DFT results

The (11-20) surface of γ-MoC [P-6m2] (8.7 Å film) was studied in GGA-PBE (remark: doubtful: it includes the strain energy of another functional's geometry), where its E_surf equals 3.37 J/m².

Within PBEsol+D3, the (1 0 0) facet of In3AsSb2 [Imm2, No. 44] (9.2 Å thick film) (remark: doubtful: it includes the strain energy of another functional's geometry) is found to have an E_surf of 0.60 J/m².

Within GGA-PBEsol, the (10-10) surface of 2H-LiNbS2 [P63/mmc] (14.4 Å film) is found to have an E_surf of 1.61 J/m².

The (001) surface of Ni3Al4 [C2/m] (4.5 Å film) was studied in GGA-PBEsol, where its E_surf equals 1.65 J/m².

Within rigid-ion Morse (force field), the (0 1 0) facet of monoclinic ZrO2 (10.4 Å thick film) is found to have an E_surf of 3.87 J/m². When ZrO2 (monoclinic, P21/c) is measured, the mean surface energy is 1.9 J/m² (surface enthalpy, derived from experimental data).

The (11-20) facet of CdZn2SeTe2 [P3m1, No. 156] (8.5 Å thick film) was studied in PBE+D3 (remark: doubtful: it includes the strain energy of another functional's geometry), where its E_surf equals 0.32 J/m².

The (1 0 0) facet of anatase HfO2 (7.9 Å thick film) was studied in GGA-PBE (remark: doubtful: it includes the strain energy of another functional's geometry), where its E_surf equals 0.99 J/m².

The (11-20) facet of AgInAsI [R3m, No. 160] (4.3 Å thick film) was studied in GGA-PBE (remark: doubtful: it includes the strain energy of another functional's geometry), where its E_surf equals 0.17 J/m².

The (1 0 0) facet of Nb2CN [Imm2, No. 44] (9.0 Å thick film) was studied in SevenNet-0 (machine-learned potential), where its E_surf equals 1.92 J/m².

Within vdW-DF-cx, the (001) surface of rock-salt LuBi [Fm-3m] (15.3 Å film) is found to have an E_surf of 0.74 J/m².

Within r²SCAN, the (10-11) facet of Ir4Cd [R-3m, No. 166] (7.1 Å thick film) is found to have an E_surf of 2.24 J/m².

The (1 0 0) facet of low cristobalite (SiO2) (7.6 Å thick film) was studied in MACE-MPA-0 (machine-learned potential), where its E_surf equals 0.52 J/m². Measurements on SiO2 (amorphous) find a mean surface energy of 0.26 J/m² (296 K, total surface energy (enthalpy), heat of solution).